DFT results

## surface reaction CH3C(O)2CHC(CH3)O_ads → CH3C(O)2CHC(CH2)O_ads + H_ads on single-crystal Mo(111)
rev-vdW-DF2 results
breaking C-H bond distance at the TS: 1.48 angstrom
absolute value of the transition-state imaginary frequency, frozen slab: 935 1/cm
net charge on the adsorbate at the saddle point (Bader partitioning): -2.15 e
ΔZPE‡ (forward): -0.11 eV

## gas-phase reaction Ti(N(CH3)2)4 → Ti(N(CH3)2)3 + N(CH3)2
a collision-limit estimate on ωB97M(2)//PBE0-D3(BJ) with Lindemann falloff results
remark: not checked against measurements
log10 of an upper bound on the rate constant in s⁻¹ at 300 °C, in 100 Pa of N2: -11.4

## amorphous In-Ga-Zn-O (In:Ga:Zn = 10:1:1), In atom (bonded to 5 O; 2.63 Å from the defect) at an O vacancy holding one H (charge -1; as H on metal; the missing O was bonded to 4 In; nearest metals In at 2.2 Å, In at 2.4 Å, In at 2.5 Å, In at 2.6 Å and In at 2.6 Å)
r2SCAN meta-GGA results
remark: such values missed their lab check, which had only other elements; a learned potential made the glass; it may ionize in a larger cell; metals trap two of the electrons, and in HSE06 such forms are almost never as stable as charge +1
C_Q (e²qQ/h) of ¹¹⁵In: -368 MHz
EFG asymmetry parameter η: 0.54

## gas-phase reaction SnCl2(OMe2) → SnCl2 + Me2O
ωB97M-V//PBE0-D3(BJ) results
remark: not checked against measurements
bond dissociation enthalpy at 298 K: 72.2 kJ/mol
ΔG (298 K, 1 bar): 29 kJ/mol
ΔG (500 K, 1 bar): -2 kJ/mol
ΔG (700 K, 1 bar): -32 kJ/mol

## an extra Ga atom in hydrogenated amorphous silicon nitride (SiN:H) with 20% H, charge +3, mean over cells' lowest sites
r2SCAN meta-GGA results
remark: the glass is a bond-switching model; the guest binds to a flaw of the glass in some cells
electrons lost by Ga according to Bader charge analysis: 1.67 e
net spin moment: 0 μ_B

## gas-phase reaction Si(vinyl)Cl3 → SiHCl3 + C2H2
transition-state theory on r²SCAN-D4//PBE0-D3(BJ) results
remark: not checked against measurements
log10 of the high-pressure-limit rate constant in s⁻¹ at 200 °C: -27.5
log10 of the high-pressure-limit rate constant in s⁻¹ at 300 °C: -20.4
log10 of the high-pressure-limit rate constant in s⁻¹ at 400 °C: -15.3

## Hf(OMe)4 adsorbed on TiN(111), with a full layer of NH in the places of the next N, coverage 1.08 per nm², intact
r²SCAN+rVV10 results
remark: an idealized termination
Q_Bader(adsorbate), net: -0.11 e
ΔΦ_ads: 1.63 eV

## amorphous SiO2 film surface with an areal OH density of 4.1/nm², methoxo(methyl)bis(methylcyclopentadienyl)hafnium adsorbed on a full inhibitor layer of (dimethylamino)trimethylsilane (bound by SiMe3(NMe2) + H* → SiC3H9* + C2H7N; 2.8 per nm²), 1.45 nm² cell
transition-state theory on ωB97M-V//r²SCAN+rVV10 results
remark: not checked against measurements; one patch of a glass that a learned potential made; the slab has a lower form; with estimated vibrations
log10 k_des (k_des in s⁻¹) for desorption of the intact molecule at 150 °C: 10.0
log10 k_des (k_des in s⁻¹) for desorption of the intact molecule at 250 °C: 11.7
log10 k_des (k_des in s⁻¹) for desorption of the intact molecule at 350 °C: 12.8

## monoclinic HfO2 (No. 14), cobalt in an interstitial position, net spin 0 μB at charge -1 and 1 μB at charge -2
DD-r²SCAN results
remark: one charge is never the lowest (negative U)
trap level Et − Ev (-/2-): 6.01 eV
trap depth Ec − Et (-/2-): 0.57 eV

## Ga-substituted wurtzite Al0.67Sc0.33N (8.33% cation-site substitution), (0001) film at 0% biaxial strain, one quasi-random Al28Sc16Ga4N48 cell
r²SCAN+rVV10 results
remark: not checked against measurements
√(C33^D/ρ): 8.53 km s⁻¹

## gas-phase reaction SiH3(NMe2) → SiH3 + NMe2
a collision-limit estimate on ωB97M-V//PBE0-D3(BJ) results
remark: not checked against measurements
log10(k∞,max/s⁻¹) at 200 °C: -22.9
log10(k∞,max/s⁻¹) at 300 °C: -15.7
log10(k∞,max/s⁻¹) at 400 °C: -10.6

## amorphous-phase InGaZnO4, In atom (bonded to 5 O; 3.99 Å from the defect) at an O vacancy (charge 0; the missing O was bonded to 2 In and 2 Zn; nearest metals In at 1.7 Å, Zn at 1.8 Å, In at 2.4 Å, Ga at 3.0 Å and Zn at 3.5 Å)
r2SCAN meta-GGA results
remark: not checked against measurements; a learned potential made the glass; includes a lasting rearrangement of the glass; with the core hole its sign may differ
initial-state In 1s core-level binding energy shift relative to the In average in the defect-free film: 0.06 eV
In 1s binding energy shift in the initial-state approximation, relative to the same atom without the defect: -0.01 eV

## (001) silicon with a Si2N2O overlayer, Si dangling bond (backed by three Si, a centre of the Pb family) near the interface, 0.8 Å into the Si from interface 1, total charge +1, reaction: among the atoms of Si-H + H in a bond of the channel, a step that breaks Si-H and forms Si-Si and H-H
r²SCAN + harmonic transition-state theory results
remark: one path at one site in one model; a more direct path may be much lower; only H's modes are counted; no tunnelling; the same calculation in HSE06 missed its lab check
ratio of forward rate constants for H and D, kf(H)/kf(D), at 125 °C: 1.7
ratio of forward rate constants for H and D, kf(H)/kf(D), at 400 °C: 1.5
reverse-rate isotope ratio, H over D, at T = 125 °C: 2.6
reverse-rate isotope ratio, H over D, at T = 400 °C: 2.2

## Cu2O(100) model of the Cu native oxide, with 5.6 bridging OH sites per nm², reaction O-H* + WCl5 → O-WCl4* + HCl, 1.43 nm² cell
r²SCAN+rVV10 results
remark: not checked against measurements
adsorbed-product state energy with respect to the isolated reactants: -2.10 eV
energy of the separated products relative to the separated reactants: -1.71 eV
desorption energy E_des of the gas-phase product: 0.39 eV

## monoanion [GaF4(H2O)2]⁻ in water solution, octahedral, singlet
B3LYP-D4/C-PCM with no outer waters results
O–H bond length of the H with the most positive partial charge: 0.972 angstrom
zero point energy EZP: 148.3 kJ/mol
number of atoms coordinated to Ga: 6

## gaseous NbCl5(OH2), name: aquapentachloroniobium
ωB97M-V//ωB97X-D3(BJ) results
cation energy change on optimisation from the neutral molecule's geometry: -1.00 eV
E(anion, optimized) − E(anion, neutral geometry): -0.43 eV

## amorphous Al2O3 surface with 7.2 OH groups per nm² after bis(ethylcyclopentadienyl)ruthenium reacts with O-H* to form O-Ru(EtCp)* and release ethylcyclopentadiene, reaction Ru(EtCp)* + H2 → RuH(EtCp)* + H* (with that H on an atom that held the fragment), 1.11 nm² cell
rev-vdW-DF2//r²SCAN+rVV10 results
remark: not checked against measurements; one patch of a glass that a learned potential made; the slab has a lower form
transition-state energy relative to the separated reactants: 0.61 eV
adsorbed-product state energy with respect to the isolated reactants: 0.19 eV

## VN (No. 187), tungsten dopant on a vanadium site, rich limits set by the pure elements or spontaneous vacancies, ignoring other compounds
PBEsol on r²SCAN geometries results
remark: not checked against measurements
solution energy of W under V-rich conditions, relative to bulk W: 1.24 eV
solution energy of W under N-rich conditions, relative to bulk W: -1.51 eV

## Cl occupying the oxygen site in amorphous 1:2:1 In-Ga-Zn oxide, at an O site originally bonded to Ga at 1.84 Å, Zn at 1.88 Å, Ga at 1.88 Å, Fermi level at the conduction band minimum, against ½Cl2 and ½O2
HSE06 (relaxed in HSE06) results
remark: a learned potential made the glass; not checked against measurements; one site in one model; may include the glass's own relaxation
formation energy in charge state +1: 2.29 eV

## single Ir adatom on fcc Co(100)
RPBE results
remark: the same calculation in r2SCAN+rVV10 missed its lab check on metal adatoms
ΔE_ads from the free atom (negative = exothermic): -5.591 eV

## an isolated pair of neutral Zr and Ta atoms, lowest electronic state found, head-on collision, by centre-of-mass energy
scalar-relativistic ωB97M-V results
remark: not checked against measurements
distance of closest approach r0 at E = 300 eV: 0.935 angstrom
distance of closest approach r0 at E = 1000 eV: 0.699 angstrom
distance of closest approach r0 at E = 3000 eV: 0.516 angstrom

## t-ZrO2:Tm (P42/nmc) with 12.5% Tm on the cation sublattice and 3.12% charge-compensating V_O on the O sublattice, stress-free, one quasi-random Zr28Tm4O62 cell
DFT-LDA results
remark: not checked against measurements
mean optical dielectric constant: 5.43

## gas-phase ligand exchange Al(CH3CH(CH3)O)(CH3)2 + Zn(C2H5)2 → Al(C2H5)(CH3)2 + Zn(CH3CH(CH3)O)(C2H5)
CCSD(T)//ωB97X-D3(BJ) results
remark: not checked against measurements
reaction enthalpy ΔHr (298 K): 79.9 kJ/mol

## pristine m-WO3(001), ordered monolayer of the carboxylic acid C7H6O2 (R-COOH → RCOO* + H*, R = phenyl, H* on a surface anion)
rev-vdW-DF2 results
remark: not checked against measurements; a small difference, which magnifies errors; at one density or more, protons moved, so the layer isn't quite the equation's product
reaction energy ΔEr per molecule inserted into the monolayer (from 1.84 to 3.69 molecules/nm², negative if downhill): -1.7 eV

## HN(CH3)2 on Si-terminated CoSi2(111)
RPBE//rev-vdW-DF2 results
remark: the same calculation in rev-vdW-DF2 missed its lab check
ΔE_ads (negative for stable adsorption): -0.47 eV
formation energy w.r.t. CH4(g) + NH3(g) + H2(g): 1.72 eV

## (110)-oriented silicon with hydrogen surface termination outside the reaction site, gain peak (mostly the umbrella of CH3 bonded to Si) in the infrared difference spectrum (after less before, reacting groups only, field normal to the surface, 20 cm-1 line width) of the step SiH3CH3(g) → SiH2CH3* + H* (at two bonded surface atoms (bare Si and bare Si)), 1.3 nm² cell
r²SCAN+rVV10 results
remark: not checked against measurements; this method's intensities are noisy on Si and Ge, and weak ones by twofold or more; the product may have lower forms
per-cell gain in infrared absorption intensity, given as that of one equally tall line: 3.6 km/mol

## zircon-type HfSiO4, boron dopant on a silicon site, charge 0, spin 1/2, about Cs symmetry
r²SCAN on HSE06 geometries results
combined contribution of all boron atoms to the net spin magnetisation: -0.02 electrons
combined contribution of all hafnium atoms to the net spin magnetisation: -0.02 electrons
combined contribution of all oxygen atoms to the net spin magnetisation: 1.04 electrons
combined contribution of all silicon atoms to the net spin magnetisation: 0.00 electrons

## t-HfO2:Mg (P42/nmc) with 9.38% Mg on the cation sublattice and 4.69% charge-compensating V_O on the O sublattice, stress-free, one quasi-random Hf29Mg3O61 cell
r²SCAN+rVV10 results
remark: not checked against measurements; the tetragonal cell is distorted, and is tetragonal only on average; nearer to cubic than to tetragonal
polycrystalline bulk modulus in the Hill approximation: 197 GPa
VRH shear modulus: 76 GPa

## isolated Nb atom on a suspended pristine 1H-NbS2 monolayer
RPBE on rev-vdW-DF2 geometries results
remark: not checked against measurements
through-plane migration barrier across the sheet from the landing site: 2.65 eV

## wurtzite GaN (No. 186), oxygen in an interstitial position, charge -1, spin 1/2, about Cs symmetry, nucleus: O with 3 Ga at 1.80 to 2.11 Å, part of the defect, 2.1 Å from the atom with the most spin
DD-PBE0 on HSE06 geometries results
remark: this charge is never the stable one; the sign means little, as η is near 1
¹⁷O quadrupolar coupling constant CQ: 2.66 MHz

## gas-phase reaction Al(CH3)3 + cyclo[OSiH2OSiH2OSiH2OSiH2] → Al(OSiH2OSiH2OSiH2OSiH2CH3)(CH3)2, second reactant: a molecular model of a siloxane ring of four Si; surface modeled: silica
ωB97X-D3(BJ) results
entropy change from separated reactants to the transition state on the singlet potential energy surface at 298 K and 1 bar: -211.9 J/(mol K)
ΔE_ZPE (singlet TS minus separated reactants): 11.7 kJ/mol

## N at the asymmetric 82° grain boundary (-1 3 -2)/(-1 0 1) in C54 TiSi2, lowest arrangement found, 4.97 solute atoms per nm², with a the shortest axis and c the longest
LAK + Landauer transport results
remark: the same calculation in r2SCAN missed its lab check on pure metals' clean boundaries; the solute changed the boundary's structure; a lower structure may exist
solute-induced increase in specific grain boundary resistance: 0.32 fΩ m²
RA product: 2.30 fΩ m²
average reflection probability R for electrons incident from the (-1 3 -2) grain: 59.1 %
average reflection probability R for electrons incident from the (-1 0 1) grain: 60.0 %
Landauer conductance per unit area: 0.2594 ×10¹⁵ S/m²